Simulation summary

compound & symmetry & method & magnetization M [Bohr magnetons per atom] \\
\hline
BaPaO3 & Pm-3m & DFT (r2SCAN) & 0.00 \\